DFT results

## tetragonal AlH2F [No. 123], constrained to the GaH2F lattice
WC results
calculated Eg^dir: 3.411 eV

## orthorhombic BaPbAsBr [No. 25]
HSE06@PBE results
calculated Eg^dir: 1.605 eV

## orthorhombic Cs2Tl2Br3Cl3 [No. 42], uniaxial strain ∥ [010]: -0.8%
r²SCAN0 results
calculated Eg^dir: 2.818 eV

## cubic ordered Al0.25Ga0.75P [No. 215], ε_biax = -3% in the (001) plane
HSE06@PBE results
calculated Eg^dir: 1.993 eV